Within transition-state theory on rev-vdW-DF2//r2SCAN+rVV10, MoO2Cl2 adsorbed on a full inhibitor layer of dichlorodimethylsilane (bound by SiMe2Cl2 + H* → SiC2H6Cl* + HCl; 2.6 per nm²), less one molecule per cell, on a-Si3N4 with 4.3 NH2/nm² and 4.3 NH/nm² (1.16 nm² slab cell, gas phase at 10 Pa) (remark: not checked against measurements; one patch of a glass that a learned potential made; the slab has a lower form; with estimated vibrations) is found to have a log₁₀ of the equilibrium fractional surface coverage of the undissociated molecule at 400 °C, reactions excluded of -6.3.
MoCl5 adsorbed on a full inhibitor layer of pyridine (bound by pyridine → pyridine*; 2.5 per nm²) on bare Ru(0001) (1.57 nm² cell, gas at 10 Pa) was studied in transition-state theory on rev-vdW-DF2//r2SCAN+rVV10 (remark: not checked against measurements; with estimated vibrations), where its log₁₀ of the equilibrium fractional surface coverage of the undissociated molecule at 400 °C, reactions excluded equals -3.2.
Tricarbonyl(trimethylenemethane)ruthenium adsorbed on dried a-SiO2 substrate with strained Si exposed at the surface and free OH at 1.4 groups/nm² (1.45 nm² slab cell, gas phase at 10 Pa) was studied in transition-state theory on optB88-vdW//r2SCAN+rVV10 (remark: not checked against measurements; one patch of a glass that a learned potential made; the slab has a lower form), where its log₁₀ of the equilibrium fractional surface coverage of the undissociated molecule at 250 °C, reactions excluded equals -6.0.
Within transition-state theory on optB88-vdW//r2SCAN+rVV10, MoF6 adsorbed on a full inhibitor layer of acetylacetone (enol) (bound by Hacac → C5H7O2* + ½ H2; 3.4 per nm²), less one molecule per cell, on clean TiN (100) facet (1.78 nm² slab cell, gas phase at 10 Pa) (remark: not checked against measurements; with estimated vibrations) is found to have a log₁₀ of the equilibrium fractional surface coverage of the undissociated molecule at 400 °C, reactions excluded of 0.0.
Within transition-state theory on optB88-vdW//r2SCAN+rVV10, tricarbonyl(2,3-dimethylbutadiene)ruthenium adsorbed on bare Pt(111) slab (1.07 nm² slab cell, gas phase at 10 Pa) (remark: not checked against measurements; its electronic state is in doubt; the adsorbed molecule has a nearly broken bond) is found to have a log₁₀ of the equilibrium fractional surface coverage of the undissociated molecule at 250 °C, reactions excluded of 0.0.
Within transition-state theory on r2SCAN+rVV10, Mo(C6H6)2 adsorbed on a full inhibitor layer of butanethiol (bound by BuSH → C4H9* + S* + ½ H2; 2.7 per nm²) on bare W(110) slab (1.48 nm² slab cell, gas phase at 10 Pa) (remark: not checked against measurements; a structure isn't fully relaxed; with estimated vibrations) is found to have a log₁₀ of the equilibrium fractional surface coverage of the undissociated molecule at 250 °C, reactions excluded of -5.7.
Isopropoxodimethylaluminium adsorbed on a full inhibitor layer of butanethiol (bound by BuSH → C4H9S* + ½ H2; 6.1 per nm²) on bare Cu(111) slab (1.48 nm² slab cell, gas phase at 10 Pa) was studied in transition-state theory on rev-vdW-DF2//r2SCAN+rVV10 (remark: not checked against measurements; with estimated vibrations), where its log₁₀ of the equilibrium fractional surface coverage of the undissociated molecule at 250 °C, reactions excluded equals -11.0.
Within transition-state theory on HSE06-D3(BJ)//r2SCAN+rVV10, bis(ethylbenzene)molybdenum adsorbed on a full inhibitor layer of bis(dimethylamino)dimethylsilane (bound by SiMe2(NMe2)2 + H* → SiC4H12N* + C2H7N; 1.8 per nm²) on amorphous Al2O3 with 7.2 OH/nm² (1.11 nm² slab cell, gas phase at 10 Pa) (remark: not checked against measurements; crowded by its periodic images; one patch of a glass that a learned potential made; the slab has a lower form; with estimated vibrations) is found to have a log₁₀ of the equilibrium fractional surface coverage of the undissociated molecule at 250 °C, reactions excluded of -7.0.
Within transition-state theory on rev-vdW-DF2//r2SCAN+rVV10, MoO2Cl2 adsorbed on a full inhibitor layer of butylphosphonic acid (bound by BuPO3H2 + OH* → PC4H10O3* + H2O; 3.4 per nm²) on amorphous TiO2 with 4.1 OH/nm² (1.46 nm² slab cell, gas phase at 10 Pa) (remark: not checked against measurements; one patch of a glass that a learned potential made; with estimated vibrations) is found to have a log₁₀ of the equilibrium fractional surface coverage of the undissociated molecule at 400 °C, reactions excluded of -10.3.
Bis(ethylcyclopentadienyl)ruthenium adsorbed on a full inhibitor layer of acetylacetone (enol) (bound by Hacac → C5H7O2* + ½ H2; 3.3 per nm²), less one molecule per cell, on bare Mo(110) slab (1.54 nm² slab cell, gas phase at 10 Pa) was studied in transition-state theory on optB88-vdW//r2SCAN+rVV10 (remark: not checked against measurements; with estimated vibrations), where its log₁₀ of the equilibrium fractional surface coverage of the undissociated molecule at 250 °C, reactions excluded equals -5.7.
SnCl4 adsorbed on Cl-terminated Si(100)-(2×1), one Cl per surface dimer atom (1.18 nm² slab cell, gas phase at 10 Pa) was studied in transition-state theory on ωB97M-V//r2SCAN+rVV10 (remark: not checked against measurements), where its log₁₀ of the equilibrium fractional surface coverage of the undissociated molecule at 250 °C, reactions excluded equals -9.4.
Within transition-state theory on rev-vdW-DF2//r2SCAN+rVV10, tetrakis(dimethylamido)hafnium adsorbed on bare amorphous HfO2 (1.19 nm² cell, gas at 10 Pa) (remark: this method missed its lab check on desorption; one patch of a glass that a learned potential made; the adsorbed molecule has a nearly broken bond) is found to have a log₁₀ of the equilibrium fractional surface coverage of the undissociated molecule at 250 °C, reactions excluded of 0.0.
Within transition-state theory on optB88-vdW//r2SCAN+rVV10, 3-hexyne adsorbed on amorphous Ta2O5 with 4.7 OH per nm² (1.27 nm² cell, gas at 10 Pa) (remark: not checked against measurements; one patch of a glass that a learned potential made; the slab has a lower form) is found to have a log₁₀ of the equilibrium fractional surface coverage of the undissociated molecule at 250 °C, reactions excluded of -3.2.